Crystal  Symmetry  Method  Density [g/cm3]  ΔE vs. competing phases [meV/atom]  E_coh [eV atom⁻¹]  Total DOS at the Fermi energy [per eV per atom]
TiFe4Co5  P4/m  r2SCAN  7.96  16  4.94  0.36